Calculated properties

At the PBEsol level, randomly distributed Pd_Si substitutional defects in hexagonal Pd2Si (P-62m) (defect-to-lattice-site ratio 5.8:100, corresponding to 17% of the silicon positions) (remark: many defects may have changed form on relaxing) shows a d_min(Si–Si) of 2.93 angstrom, a smallest separation between any silicon atom and its nearest palladium neighbour of 2.26 angstrom and a d_min(Pd–Pd) of 2.52 angstrom. At the PBEsol level, randomly distributed W_Si substitutional defects in tetragonal W5Si3 (I4/mcm) (defect-to-lattice-site ratio 6.2:100, corresponding to 17% of the silicon positions) shows a d_min(Si–Si) of 2.43 angstrom, a smallest separation between any silicon atom and its nearest tungsten neighbour of 2.40 angstrom and a d_min(W–W) of 2.42 angstrom.